DFT results

hydroxylated monoclinic ZrO2(-111), with 4.5 bridging OH per nm², reaction O-H* + O-Hf(NMe2)3* → (O)2Hf(NMe2)2* + HNMe2 (later ligand exchange; following O-H* + Hf(NMe2)4 → O-Hf(NMe2)3* + HNMe2; the grafted Hf is bonded to two O of the surface), 1.33 nm² cell / HSE06-D3(BJ)//r²SCAN+rVV10 (remark: not checked against measurements; may be largely strain) / reaction energy including product desorption: 1.16 eV / surface reaction energy excluding product desorption: 0.17 eV / product desorption energy: 0.99 eV
Ru(0001), with a quarter layer of O in hcp hollows (2×2), surface O atom (bonded to 3 Ru, and to Hf of the adsorbate; 0.2 Å above the adsorbate-free surface's top heavy atom) beside reacted HfCp2Me2 (split into C11H13Hf (on O) and CH3 (on Ru)), coverage 0.99 per nm² / PBEsol ΔSCF on r²SCAN+rVV10 geometries (remark: its lab check passed, but had no case like this; other products may be lower) / O 1s BE (vs. E_F, one-point calibration to experiment): 530.91 eV
hydroxylated α-cristobalite SiO2(101) with 4.9 single silanols per nm², etch step (*CH2)2(*O)SiF + H(g) → (*CH2)(*O)SiF• + *CH3 (H• breaking the Si-C back bond, from the C side; CH2 in place of two of the site's O neighbours), 1.63 nm² cell / r²SCAN+rVV10 (remark: not checked against measurements; the product probably lies well above its usual form) / energy of reaction, separated reactants to product: -0.28 eV
a free-standing (111) film of 3 cation layers cut from polar orthorhombic (Pca21) HfO2, polar axis c, bare / r²SCAN+rVV10 (remark: not checked against measurements) / E_rel of the parent crystal (reference: bulk monoclinic P21/c): 44.8 meV per cation / E_vac at the face with positive polarisation charge referenced to E_vac at the face with negative polarisation charge: -1.19 eV
a-Si3N4 with 4.3 NH2/nm² and 4.3 NH/nm², reaction [C2H3O2]* + HfI4 → I* + [C2H3O2]HfI3 at a full inhibitor layer of acetic acid (bound by AcOH + NH2* → C2H3O2* + NH3; 4.3 per nm²), less one molecule per cell,, 1.16 nm² cell, gas at 10 Pa / transition-state theory on HSE06-D3(BJ)//r²SCAN+rVV10 (remark: not checked against measurements; its edge-sharing tetrahedra may be unusually reactive; one patch of a glass that a learned potential made; the slab has a lower form; with estimated vibrations) / log10 of the net rate per site in s⁻¹ at 150 °C, for this reaction in the absence of competing ones: -20.3 / log10 of the net rate per site in s⁻¹ at 250 °C, for this reaction in the absence of competing ones: -14.0 / log10 of the net rate per site in s⁻¹ at 350 °C, for this reaction in the absence of competing ones: -9.6
HfSiO4 (I41/amd, #141), molybdenum-on-hafnium substitution, with the pure elements as reservoirs / hybrid DFT (HSE06) (remark: a hybrid suits this metal reservoir poorly; not checked against measurements) / formation energy at the VBM for charge state -4: 31.35 eV
the gas-phase dissociative electron attachment e⁻ + CFClI2 → CFI2⁻ + Cl / PBE0-D3(BJ)//ωB97X-D3(BJ) (remark: not checked against measurements) / 0 K thermochemical limit for the reaction: 0.67 eV
the gas-phase dissociative electron attachment e⁻ + tBuBr → tBu⁻ + Br, parent molecule: tert-butyl bromide / B2GP-PLYP-D3(BJ)//ωB97X-D3(BJ) (remark: not checked against measurements) / 0 K thermochemical limit for the reaction: 3.04 eV